First-principles data

Calculations on SiH2(NHtBu)2 adsorbed on bare Cu(111) (not dissociated, surface concentration 0.67E14 cm-2) with r2SCAN+rVV10 yield a shortest interfacial Si-Cu bond, adsorbate Si to substrate Cu of 2.35 Å, a shortest interfacial N-Cu bond, adsorbate N to substrate Cu of 2.22 Å, a shortest interfacial H-Cu bond, adsorbate H to substrate Cu of 1.62 Å, a largest change in Si–H bond distance upon adsorption of 0.154 Å, a largest change in Si–N bond distance upon adsorption of 0.067 Å and a largest change in C–N bond distance upon adsorption of 0.030 Å.